Calculated properties

formula & space group & case & method & remark & result \\
\hline
GaAs & F-43m & Sn on Ga's site at the antiphase boundary on (110), after sliding sideways from the ideal structure, charge +1 & r2SCAN & not checked against measurements & ΔE$_{seg}$ (site adjacent to the fault plane, nearest position, negative = segregation favored) -0.259 eV \\
gaseous CoH(CO)3⁺ & - & doublet, cation of: tricarbonylhydridocobalt & ωB97X-D3(BJ) & - & stockholder (Hirshfeld) charge on Co 0.28 e; stockholder (Hirshfeld) charge on H 0.01 e; lowest Hirshfeld charge on any carbonyl ligand 0.23 e; highest sum of the C and O Hirshfeld charges within one carbonyl ligand 0.24 e; Hirshfeld spin density on Co 1.08; Hirshfeld spin density on H -0.05 \\
N occupying the oxygen site in amorphous 3:1:2 In-Ga-Zn oxide & - & at an O site originally bonded to Ga at 1.88 Å, Zn at 1.98 Å, In at 2.11 Å, In at 2.27 Å, Fermi level at the conduction band minimum, against ½N2 and ½O2 & HISS & a learned potential made the glass; not checked against measurements, and a related check on crystals missed; one site in one model; may include the glass's own relaxation & defect formation energy, q = +1 5.73 eV; defect formation energy, q = -1 3.20 eV \\
bixbyite In2O3 & Ia-3 & Cu on In's site, S6-symmetric In site, charge +2, no free-carrier scattering, 1e20 defects/cm³ & HSE06 (partly with r2SCAN force constants) + T-matrix and Boltzmann transport & the same calculation in r2SCAN missed its lab check on dopants that give free carriers; the defect's scattering is probably a little low & lattice thermal conductivity κ$_L$ at 300 K including only the force-constant perturbation of the defect 11.7 W m-1 K-1 \\
TiAl3 & I4/mmm & Zr on Al's site, the lowest of the inequivalent sites, rich limits set by the pure elements or spontaneous vacancies, ignoring other compounds & r2SCAN & not checked against measurements & dissolution energy of Zr from bulk Zr (Ti-rich) -0.07 eV; dissolution energy of Zr from bulk Zr (Al-rich) 0.51 eV \\
single gas-phase pair of neutral F and S atoms & - & lowest electronic state found, head-on collision, by centre-of-mass energy & scalar-relativistic MP2 & not checked against measurements & turning-point distance for a collision energy of 1000 eV 0.343 Å; turning-point distance for a collision energy of 3000 eV 0.2103 Å \\
solid Al(C9H21Si2)3 (C9H21Si2 has SMILES C[Si](C)(C)C=C[CH-][Si](C)(C)C) & - & molecular crystal, space group P-1, 2 formula units per primitive cell & r2SCAN+rVV10//rev-vdW-DF2 & the same calculation in rev-vdW-DF2 missed its lab check on differences between like compounds & energy of sublimation in the static-lattice approximation 162.1 kJ/mol; Δ$_{sub}$H at 298 K (approximated by static Δ$_{sub}$E − 2RT) 157.2 kJ/mol \\
single gas-phase pair of neutral He and Tl atoms & - & lowest electronic state found & scalar-relativistic r2SCAN & - & energy gap between the two lowest electronic configurations found at 2.6 Å 0.47 eV; energy gap between the two lowest electronic configurations found at 2.8 Å 0.32 eV \\